## Nb$_2$W$_3$Mo$_4$ (space group I4/mmm)
r2SCAN meta-GGA results
magnetization M: 0.00 μB/atom

## Sc$_8$Si$_7$O$_{24}$(AsO$_4$) (space group Cm)
r2SCAN0 results
remark: the magnetic order is undecided
magnetization M: 0.02 μB/atom

## SrZnAl (space group Pnma)
r2SCAN meta-GGA results
magnetization M: 0.00 μB/atom

## BWO (space group Pca2$_1$)
r2SCAN meta-GGA results
magnetization M: 0.00 μB/atom

## Al$_2$VO$_5$ (space group Cmcm)
HSE06 hybrid DFT results
remark: the magnetic order is undecided
magnetization M: 0.12 μB/atom

## TaPt$_2$ (space group Cmcm)
r2SCAN meta-GGA results
magnetization M: 0.00 μB/atom

## Y$_6$Rh$_2$C (space group P2$_1$/c)
r2SCAN meta-GGA results
magnetization M: 0.00 μB/atom

## La$_{28}$FePd$_{11}$ (space group Cm)
r2SCAN meta-GGA results
magnetization M: 0.00 μB/atom

## NaNd$_3$MnTi$_3$O$_{12}$ (space group P1)
r2SCAN+U results
remark: 4f moments left out
magnetization M: 0.00 μB/atom

## ZrMoO4 (space group I41/amd)
r2SCAN meta-GGA results
magnetization M: 0.00 μB/atom

## Y$_{12}$Ni$_6$Bi (space group Im$\bar{3}$)
r2SCAN meta-GGA results
remark: the magnetic order is undecided
magnetization M: 0.07 μB/atom

## HfZrC2 (space group R-3m)
r2SCAN meta-GGA results
magnetization M: 0.00 μB/atom